First-principles data

Calculations on Ge on La's site in hexagonal La2O3 (P-3m1) (charge -1) with DFT-r2SCAN (remark: such values missed their lab check, which had only other elements) yield an initial-state La 3d binding-energy shift from the perfect crystal (mean over 2 atoms 3.4 Å from the defect's centre) of -0.02 eV, an initial-state La 3d binding-energy shift from the perfect crystal (mean over 2 atoms 3.5 Å from the defect's centre) of -0.09 eV, an initial-state La 3d binding-energy shift from the perfect crystal (one atom 3.8 Å from the defect's centre) of 0.22 eV and an initial-state La 3d binding-energy shift from the perfect crystal (mean over 2 atoms 3.9 Å from the defect's centre) of 0.08 eV.